PBEsol gives NaTlBa2Br6 in R3 a mean electron effective mass of 1.13 electron masses.
LDA predicts that K3LuNb2O8 in P-3m1 has a mean electron effective mass of 1.00 electron masses.
r2SCAN gives BaSrSeSO8 in P3m1 a mean electron effective mass of 0.68 electron masses.
TASK predicts that Li2SiTe3 in Cc (remark: doubtful) has a mean electron effective mass of 1.32 electron masses.
r2SCAN gives B4PAs2Sb in Pmm2 a mean electron effective mass of 0.31 electron masses.
PBEsol gives Rb2AgIrCl6 in I4/m a mean electron effective mass of 0.54 electron masses.
r2SCAN predicts that Na2LiAg2AuC6 in C2 (remark: doubtful) has a mean electron effective mass of 0.37 electron masses.
optB88-vdW gives BiYF6 in Fm-3m (remark: doubtful) a mean electron effective mass of 0.94 electron masses.
r2SCAN predicts that K3Ag3AsP in R3m has a mean electron effective mass of 0.30 electron masses.
PBEsol gives SnPbSi2O8 in C2/m a mean electron effective mass of 0.23 electron masses.
mTASK gives LiLuS2 in I41/amd a mean electron effective mass of 0.37 electron masses.
PBEsol gives B4AsP3 in Cm a mean electron effective mass of 0.34 electron masses.
r2SCAN predicts that ordered BeZnTe0.5Se1.5 in Pm has a mean electron effective mass of 0.21 electron masses.
PBEsol predicts that K4ZnSb2 in R-3m has a mean electron effective mass of 0.23 electron masses.
LDA gives Sn7PbO12 in P1 a mean electron effective mass of 0.90 electron masses.
HSE06 predicts that SrGe2Br5Cl in Cm has a mean electron effective mass of 0.65 electron masses.
rMS-RPBEl gives YSc2In3N6 in P-3m1 a mean electron effective mass of 0.36 electron masses.
SCAN+rVV10 gives ordered Ba0.2Ca0.8O in C2/m (remark: doubtful) a mean electron effective mass of 0.56 electron masses.
r2SCAN predicts that RbNaO in R-3m has a mean electron effective mass of 0.40 electron masses.
r²SCAN+D3(BJ) predicts that AsP3Te6 in Cm (remark: doubtful: the gap is so narrow that the bands may be inverted) has a mean electron effective mass of 0.20 electron masses.
PBEsol gives BaV2PdO8 in P-3 a mean electron effective mass of 2.74 electron masses.
r²SCAN+D3(BJ)-ATM predicts that TiSe2I2 in C2/m (remark: doubtful) has a mean electron effective mass of 1.33 electron masses.
PBEsol predicts that CaSc2O4 in Fd-3m has a mean electron effective mass of 0.84 electron masses.
PBEsol predicts that LiSrIrH6 in F-43m has a mean electron effective mass of 0.50 electron masses.